## In3Ga2AlAs6 (space group No. 156)
DFT (r2SCAN) results
lowest optical phonon at the zone centre (negative if imaginary): 31.23 cm⁻¹

## LaBiAl2O6 (space group R32)
DFT (PBE) results
hole mass (harmonic mean over directions): 1.778 m_e

## Ba3TiO5 (space group No. 140), (110) plane strained biaxially by +1%, remaining dimensions unchanged
vdW-DF2 results
mean electron effective mass: 1.50 m_e

## Pd2Ni2AuIn5 (space group No. 6), ε_biax = -1% in the (001) plane
PET-MAD-S 1.6 (machine-learned potential) results
energy relative to the unstrained cell: 1.703 meV/atom
mean in-plane stress, positive in tension: -1.493 GPa

## WNb2 (space group P-3m1), +0.5% biaxial strain in the (0001) plane
PET-OMAD-S (machine-learned potential) results
lowest optical phonon at the zone centre (negative if imaginary): 125.3 cm⁻¹

## NbTe2 (niobium ditelluride), nanosheet
DFT (PBEsol) results
density of states within about 0.2 eV of the Fermi level: 1.150 states/eV per atom

## Mo4S7Se (space group No. 156), ε_biax = -1.5% in the (0001) plane
MACE-MPA-0+D3(BJ) (machine-learned potential) results
energy relative to the unstrained cell: 9.278 meV/atom
mean in-plane stress, positive in tension: -5.678 GPa

## TaW3CN3 (space group No. 156)
WC results
density of states within about 0.2 eV of the Fermi level: 0.378 states/eV per atom